First-principles data

PBEsol+DMFT at 600 K, paramagnetic predicts that Ra₂CoMoO₆ (No. 225) has a largest equal-time local moment ⟨m_z²⟩^(1/2) from dynamical mean-field theory (DMFT) of 2.90 μB, a maximum persistent local magnetic moment along one axis in the paramagnetic state (DMFT) of 2.9 μB and an Eg (DMFT, paramagnetic) of 1.9 eV. PBEsol+DMFT at 600 K, paramagnetic gives LiLa4CoO8 (Cmmm) a largest equal-time local moment ⟨m_z²⟩^(1/2) from dynamical mean-field theory (DMFT) of 2.14 μB, a maximum persistent local magnetic moment along one axis in the paramagnetic state (DMFT) of 2.0 μB and an Eg (DMFT, paramagnetic) of 1.5 eV. PBEsol+DMFT at 600 K, paramagnetic predicts that Sr₂MnWO₆ (No. 14) has a largest equal-time local moment ⟨m_z²⟩^(1/2) from dynamical mean-field theory (DMFT) of 4.81 μB, a maximum persistent local magnetic moment along one axis in the paramagnetic state (DMFT) of 4.8 μB and an Eg (DMFT, paramagnetic) of 2.5 eV. PBEsol+DMFT at 600 K, paramagnetic gives Ra₂FeRuO₆ (No. 186) a largest equal-time local moment ⟨m_z²⟩^(1/2) from dynamical mean-field theory (DMFT) of 4.65 μB, a maximum persistent local magnetic moment along one axis in the paramagnetic state (DMFT) of 4.6 μB and an Eg (DMFT, paramagnetic) of 0.9 eV. PBEsol+DMFT at 600 K, paramagnetic predicts that MgCrP₂O₇ (No. 5) has a largest equal-time local moment ⟨m_z²⟩^(1/2) from dynamical mean-field theory (DMFT) of 3.97 μB, a maximum persistent local magnetic moment along one axis in the paramagnetic state (DMFT) of 3.9 μB and an Eg (DMFT, paramagnetic) of 2.8 eV.